Computed values

Q: What does r2SCAN, on the structure from HSE06, of the electrons alone, at long wavelengths give for rhombohedral LiBe(CO₃)F (space group R3)?
A: The refractive index from the r2SCAN meta-GGA is 1.419 and the birefringence Δn (r2SCAN) is 0.151.

Task: estimate the DFT-PBE result for monoclinic Si (silicon) (space group C2/c) (no spin).
Answer: E_f 0.3 eV atom⁻¹